crystal  symmetry  system  theory  remark  result
Cs₂SeF₂Cl₄  I4/mmm  -  DD-PBE0  -  calculated widest gap in the density of states around E_F 4.988 eV; calculated E_LUMO − E_HOMO 4.988 eV
CsRbGeCl₃Br  Amm2  -  GAM  -  E_f -1.5 eV atom⁻¹
(010)-oriented In₂BPAs₂ surface  Imm2  d_slab = 7.8 Å  r2SCAN meta-GGA  -  work function 4.6 eV
(100)-oriented Al₆P₅Sb surface  C2  d_slab = 11.8 Å  BEEF-vdW  doubtful: it includes the strain energy of another functional's geometry  surface energy σ 1.0 J m⁻²
(110)-oriented Pt₄Pd₅Zn surface  Pmmm  d_slab = 6.7 Å  r2SCAN meta-GGA  -  work function 5.4 eV
BaLaMnNbO₆  P1  -  DFT (PBEsol)  not the ground state  largest on-site spin moment 4.105 Bohr magnetons
Ta₂WMoS₈  P-6m2  point defect Nb_W, 1 out of 4  rev-vdW-DF2  -  substitutional energy -0.8 eV
V₂Mo  -  (110) film, about 11 Å thick, with germanium in place of the outermost vanadium  HSE06 hybrid DFT  -  calculated energy band gap 0.0 eV
VAlO₃  P2₁/m  -  vdW-DF2  not the ground state; doubtful: the gap is so narrow that the bands may be inverted  direction-averaged hole mass m_h (harmonic mean) 1.893 m_0
TaTe4  C2/c  Mg substituting for Ta, 1 in 6  HSE06 hybrid DFT  -  calculated E_LUMO − E_HOMO 0.000 eV
Ti₂PdN  R-3m  neutral point defect V_Pd, 28-atom supercell, elemental reference states  r2SCAN meta-GGA  -  energy of formation 2.8 eV
Fe₂AlSi  P4/mmm  -  MACE-MPA-0 (machine-learned potential)  -  average volume per atom 11 Å³ per atom
(100)-oriented WPtNi surface  I4mm  d_slab = 6.8 Å  r2SCAN meta-GGA  -  net magnetic moment μ 0.1 Bohr magnetons per atom
fluorite-type AuIn₂  -  point defect Ti_In, x_Ti = 12.5%  HSE06 hybrid DFT  -  DOS near E_F (about ±0.4 eV) 0.405 states/eV per atom; spin polarization around the Fermi energy 22.00 %; total magnetization of the cell 1.566 Bohr magnetons; largest on-site spin moment 1.248 Bohr magnetons
Ru₂NiGeSi₂  P4/mmm  -  r2SCAN meta-GGA  -  E_f -0.4 eV atom⁻¹
(11-20)-oriented Mo₂AlC surface  R3m  d_slab = 6.0 Å  r2SCAN meta-GGA  -  DOS near E_F (about ±0.2 eV) 0.818 states/eV per atom
Ta₁₀Nb  -  (001) film, approx. thickness: 7 Å, orientation: {510} (parent cubic basis)  r2SCAN meta-GGA  -  calculated energy band gap 0.0 eV
Zr₈N₃O₂  C2/m  point defect Sn_Zr (next to 2 N and 2 O), 1 out of 16  r2SCAN meta-GGA  -  unit-cell parameter a 10.54 Å; b lattice parameter 6.600 Å; lattice parameter c 5.619 Å; ⟨d_NN⟩ (dopant site, 4-fold coordination) 2.593 Å; per-atom volume change ΔV/V_0 1.244 %
La₂CuSbS₅  Ima2  point defect Hg_Sb, 1 out of 4  r2SCAN meta-GGA  -  substitutional energy 1.9 eV
Mn2Cr3AlSe8  R-3m  -  MS-PBEl  doubtful: it includes the strain energy of another functional's geometry  E_f -0.7 eV atom⁻¹
In₄AlAsSb₄  P1  point defect Sn_In (site 4 of 4), 1 out of 12  HSE06 hybrid DFT  doubtful: it includes the strain energy of another functional's geometry  substitutional energy 1.0 eV
Cs₂WClBr₅  I4mm  point defect Na_Cs, 1 out of 8  r²SCAN+SOC  -  DOS near E_F (about ±0.4 eV) 0.672 states/eV per atom
ScVFe₂  P4/mmm  -  DFT-LDA  -  DOS near E_F (about ±0.2 eV) 0.647 states/eV per atom
(100)-oriented NaAg₂AsO₄ surface  I-42m  d_slab = 4.9 Å  DFT (PBEsol)  -  E_vac − E_CBM 3.8 eV